Computed values

When Ca4AsSe2Cl (space group I4/mmm, tetragonal) is calculated with r2SCAN+rVV10, the nearest neighbours (Ca–As) is 2.83 Å, the nearest neighbours (Ca–Cl) is 2.93 Å and the nearest neighbours (Ca–Se) is 2.94 Å. We ran DFT-r2SCAN on Hf2FeCo (space group P4/mmm) and found that its colour CIELAB (L*) is 74, its colour CIELAB (a*) is -1, its colour CIELAB (b*) is -3 and its colour CIELAB (C*) is 3. When Ti5GaAl2 (space group I4/mmm, tetragonal) is calculated with DFT-r2SCAN, the reflectance (450 nm) is 53 %, the reflectance (550 nm) is 50 %, the reflectance (633 nm) is 54 % and the reflectance (650 nm) is 55 %. When Cr3MnAs4 (space group P2/m) is calculated with DFT-r2SCAN, the resistivity times mean free path along worst axis is 31.4 ×10⁻¹⁶ Ω m² and the spin polarisation of current is 77 %.